{"compound": "monoclinic HfO2", "space_group": "P21/c", "system": "Al on Hf's site next to interstitial Cu, charge +2, atom: Cu with 4 O at 1.81 to 1.85 Å, 1 Al at 2.52 Å and 1 Hf at 2.67 Å, part of the defect", "method": "r2SCAN", "net Bader charge on Cu in the ground state [e]": 1.16}
{"compound": "bare Cu2O(111)", "system": "surface Cu atom (bonded to O, and to C of the adsorbate; 0.5 Å below the adsorbate-free surface's top heavy atom) beside intact adsorbed Mo(CO)6, coverage 0.81 per nm²", "method": "r2SCAN on r2SCAN+rVV10 geometries", "remark": "another termination may be more stable; the surface is metastable, as it has a lower form; partly dissociated, with a bond stretched by over 18%; includes a rearrangement of the slab; a bond of the surface opens; less sure, as electrons probably drifted into a level that the hole pulls down", "net Bader charge of the core-ionized copper atom, core-hole charge included [e]": 0.93}
{"compound": "bare Cu(111) slab", "system": "surface Cu atom (bonded to 9 Cu, and to Cl of the adsorbate; 0.1 Å above the adsorbate-free surface's top heavy atom; one of 3 alike) beside intact adsorbed Al2Cl6, coverage 1.14 × 10¹⁴ cm⁻²", "method": "r2SCAN on r2SCAN+rVV10 geometries", "remark": "partly dissociated, with a bond stretched by over 18%; at best metastable, as a reacted form is lower", "Cu Bader charge (ground state) [e]": 0.09, "net Bader charge of the core-ionized copper atom, core-hole charge included [e]": 0.58, "full span of initial-state Cu 2p3/2 XPS shifts within the set of like atoms (highest − lowest) [eV]": 0.10}
{"compound": "cubic Cu3Pd", "space_group": "No. 221", "system": "Cu₃Au-type structure", "method": "r2SCAN", "copper (Cu) Bader charge on the site next to 8 Cu and 4 Pd [e]": 0.13, "q_Bader(Pd), 12-fold Cu-coordinated site [e]": -0.38}